Simulation summary

Compound; System; Functional; Remark; C_Q (e²qQ/h) of ¹⁷O [MHz]
underdense amorphous InGaZnO4 of density 5.24 g/cm³; "O atom (bonded to 2 In and 1 Ga; 2.67 Å from the defect) at an O vacancy (charge +2; the missing O was bonded to 1 Ga and 3 Zn; nearest metals Zn at 1.8 Å, Ga at 2.0 Å, Zn at 2.8 Å, Zn at 2.8 Å and In at 3.5 Å)"; HSE06 on r²SCAN geometries; "such values missed their lab check; a learned potential made the glass; includes a lasting rearrangement of the glass"; 5.75